Computed values

GaS2Y4 [Cmcm]
functional: r2SCAN
formation energy from the elements: -1.55 eV per atom

CuCdGaS3 [Cm]
functional: HSE06+D3
formation energy from the elements: -0.70 eV per atom

O8V2W [Cm]
functional: r²SCAN+U
formation energy from the elements: -2.24 eV per atom

Cr3GeC [Cmcm]
functional: r2SCAN
formation energy from the elements: -0.04 eV per atom

BiRu2O7 [I212121]
functional: r2SCAN
formation energy from the elements: -0.98 eV per atom

Ag2Ga2S3Te [C2]
functional: r2SCAN
formation energy from the elements: -0.53 eV per atom

As4Se4 [P21/c]
functional: r2SCAN
formation energy from the elements: -0.12 eV per atom
observed: formation enthalpy -154 kJ/mol, or -0.2 eV/atom (monoclinic, 298.15 K)

KPrS4Si [P21]
functional: r2SCAN
formation energy from the elements: -1.65 eV per atom

CsCl-type titanium aluminide
functional: r2SCAN
formation energy from the elements: -0.30 eV per atom
observed: TiAl (P4/mmm): formation enthalpy -75 kJ/mol, or -0.39 eV/atom

LaAsP4 [P21/m]
functional: r²SCAN+D4
formation energy from the elements: -0.68 eV per atom

LiMnO4V [Cmcm]
functional: r²SCAN+U
formation energy from the elements: -2.38 eV per atom

beta-arsenic tritelluride [R-3m]
functional: vdW-DF-cx
formation energy from the elements: -0.01 eV per atom
observed: As2Te3 (C2/m): formation enthalpy -37.656 kJ/mol (298.15 K)

YbPtIn [P-62m]
functional: r2SCAN
formation energy from the elements: -1.04 eV per atom

B6Co21Hf2 [Fm-3m]
functional: r2SCAN
formation energy from the elements: -0.22 eV per atom

BiCsLi2 [Pmmn]
functional: r²SCAN+rVV10
formation energy from the elements: -0.62 eV per atom

PbTeY2 [R-3m]
functional: r²SCAN+rVV10
formation energy from the elements: -1.21 eV per atom